Simulation summary

crystal, space group, method, result
Cs2LiAu3F12, R-3, DFT-r2SCAN, shortest Au–F bond length 1.93 angstrom; shortest Li–F bond length 2.06 angstrom; shortest Cs–F bond length 2.98 angstrom
Mg3Ga2Sn2, C2/m, DFT-r2SCAN, Ga 4s PDOS at EF (states/eV/Ga atom) 0.10; Ga 4p PDOS at EF (states/eV/Ga atom) 0.33; Sn 5s PDOS at EF (states/eV/Sn atom) 0.031; Sn 5p PDOS at EF (states/eV/Sn atom) 0.42